First-principles data

At the ωB97M-V//r²SCAN+rVV10 level, the ligand transfer F* + BCl3 → Cl* + BFCl2, which hands Cl to a top In atom (originally bonded to 6 F) on InF3(01-12) slab (simulation cell with a 1.17 nm² cross-section parallel to the surface) (remark: r2SCAN+rVV10 missed its lab check on barriers; a lower path may exist; a more strongly bound state lies off this path; the saddle may be that of another motion) shows an overall barrier including desorption (largest rise from any state to a later one) of 0.31 eV.
At the rev-vdW-DF2//r²SCAN+rVV10 level, the etch step *Ta + *OH + HF(g) → *Ta-F + H2O(g) (HF turning OH into H2O) on amorphous Ta2O5 surface with a coverage of 4.7 OH/nm² (initial-state d(Ta–O) = 1.90, 1.90, 1.90, 2.04, 2.09, 2.10 Å, 1.27 nm² surface cell) (remark: not checked against measurements; a better way to the gas may need less; a higher saddle may lie on the way; one patch of a glass that a learned potential made; other bonds change too; the saddle covers only a later part of the step; the surface is metastable, as it has a lower form) shows an overall energy barrier (largest increase from any state to a subsequent one, including desorption) of 1.39 eV.